Simulation summary

Q: What does r²SCAN+SOC give for C10H10Cl4MnN2 (C2/c)?
A: The magnetic anisotropy constant K is 0.011 MJ/m³ and the E_MAE is 0.020 meV per magnetic atom.